Calculated properties

H interstitial near the amorphous HfO2/amorphous Al2O3 interface, 1.9 Å inside a-Al2O3 from interface 2, coordinated by 1 O (q = +1) or 2 Hf (q = -1) / HSE06 (remark: one site in one model; a metastable level; the H stays a proton, with its electrons on the stack's own atoms; its depth differs with its charge; this method missed its lab check) / thermodynamic transition level ε(0/-1) relative to the valence band maximum of amorphous HfO2: 2.46 eV / thermodynamic transition level (0/-1), energy below the conduction band minimum of amorphous HfO2: 3.09 eV / thermodynamic transition level ε(0/-1) relative to the valence band maximum of amorphous Al2O3: 2.29 eV / thermodynamic transition level (0/-1), energy below the conduction band minimum of amorphous Al2O3: 3.14 eV
H interstitial near the amorphous HfO2/amorphous SiO2 interface, 5.5 Å inside a-HfO2 from interface 2, coordinated by 1 O (q = +2) or 3 Hf (q = -1) / HSE06 (remark: one site in one model; this method missed its lab check) / thermodynamic transition level ε(+1/-1) relative to the valence band maximum of amorphous HfO2: 3.99 eV / thermodynamic transition level (+1/-1), energy below the conduction band minimum of amorphous HfO2: 1.57 eV / thermodynamic transition level ε(+1/-1) relative to the valence band maximum of amorphous SiO2: 4.54 eV / thermodynamic transition level (+1/-1), energy below the conduction band minimum of amorphous SiO2: 2.93 eV
an O vacancy near the interface of amorphous HfO2 on amorphous InGaZn4O7, 5.4 Å into the amorphous HfO2 from interface 1, at a site bonded to 3 Hf / HSE06 (remark: one site in one model; one charge is only metastable; the defect moves or rebonds away from this site; not converged with the cell's size; a lower structure may be missing; this method missed its lab check) / thermodynamic transition level ε(+2/0) relative to the valence band maximum of amorphous HfO2: 4.44 eV / thermodynamic transition level (+2/0), energy below the conduction band minimum of amorphous HfO2: 1.11 eV